First-principles data

ordered ZnS₀.₄Se₀.₄Te₀.₂ (R3m) (+2.4% (101̄0) biaxial strain) was studied in DFT (PBE), where its E(ε) − E(0) equals 8.306 meV per atom and its half-trace of the in-plane stress tensor (compression negative) equals 2.407 GPa. ordered W₀.₇₅Mo₀.₂₅S₀.₅Se₁.₅ (Pm) was studied in GFN1-xTB (tight binding) (remark: doubtful), where its electron effective mass equals 0.74 m_0. ordered Rb₀.₅K₀.₅H (P4/mmm) was studied in DFT (PBE), where its θD from the mean sound velocity equals 239.7 K. A two-dimensional (2D) nanosheet of ordered Sn₀.₅Ge₀.₅S (using the SnGeSe₂ cell parameters) was studied in HSE06@PBE, where its E_vac − E_CBM equals 3.52 eV. Within PBE+D3(BJ), ordered W₀.₅Mo₀.₅S₁.₇₅Te₀.₂₅ (P3m1) is found to have a C13 of 11.46 GPa, a C33 of 67.88 GPa, a C44 of 21.87 GPa and a Poisson's ratio (Hill) of 0.202. Cu2 Fe1 Se4 Sn1 (I4̄2m) was studied in r2SCAN meta-GGA, where its lattice parameter a equals 5.726 Å, its lattice parameter c equals 11.21 Å, its density equals 5.581 g/cm3 and its mean NN distance equals 2.438 Å. Experiment gives it a = 5.694 Å (tetragonal) and a density of 5.6 g/cm³ (tetragonal). Ge2 Ir1 Pt1 (Pmn2₁) (-1.6% (001) biaxial strain) was studied in r2SCAN meta-GGA, where its computed energy gap equals 0.00 eV. Within DFT (PBE), Cu7 In1 O4 (P2/m) (uniaxial ε_[001] = +3%, ε⊥ = 0) is found to have an electron effective mass of 0.21 m_0.